DFT results

Formula & System & Functional & Remark & Bader charge of W (ground state) [e] & Bader charge of W (with the core hole, counting its charge) [e] & Range of the initial-state W 4f7/2 shifts over the like atoms (highest less lowest) [eV] \\
\hline
bare W(110) & surface W atom (bonded to 10 W, and to Cl of the adsorbate; level with the adsorbate-free surface's top heavy atom; one of 6 alike) beside reacted SOCl2 (split into S (on W), O (on W) and 2 × Cl (on W)), coverage 0.88 per nm² & r2SCAN on r2SCAN+rVV10 geometries & other products may be lower & 0.10 & -0.46 & 0.06 \\